DFT results

Crystal; Space group; System; Theory; Remark; Result
monoclinic HfO2; -; O_i–O_i complex, charge +1, spin 1/2, about C1 symmetry, nucleus: O with 1 O at 1.37 Å and 3 Hf at 2.18 to 2.35 Å, 1.37 Å from the atom with the most spin; r²SCAN on HSE06 geometries; -; "CQ(¹⁷O) -15.4 MHz; integrated spin magnetization in the atom's Voronoi volume 0.131 electrons"
θ-Al2O3; C2/m; N on O's site, charge 0, spin 1/2, on the O site with 3 Al at a mean 1.79 Å, about Cs symmetry, nucleus: O with 4 Al at 1.79 to 2.00 Å, 2.86 Å from the atom with the most spin, mean of 2 alike; r²SCAN on HSE06 geometries; -; "CQ(¹⁷O) -0.88 MHz; integrated spin magnetization in the atom's Voronoi volume 0.005 electrons"
alpha-quartz SiO2; P3221; B on Si's site next to C on O's site, charge 0, spin 1/2, about C1 symmetry, nucleus: O with 1 B at 1.35 Å and 1 Si at 1.61 Å, 2.46 Å from the atom with the most spin; r²SCAN on HSE06 geometries; -; "CQ(¹⁷O) -5.08 MHz; integrated spin magnetization in the atom's Voronoi volume 0.017 electrons"
monoclinic Ga2O3; -; Mn_Ga, charge +1, spin 3/2, on the Ga site with 6 O at a mean 2.00 Å, about Cs symmetry, nucleus: O with 3 Ga at 1.89 to 2.13 Å and 1 Mn at 1.92 Å, 1.92 Å from the atom with the most spin; PBEsol on HSE06 geometries; the sign means little, as η is near 1; CQ(¹⁷O) 2.62 MHz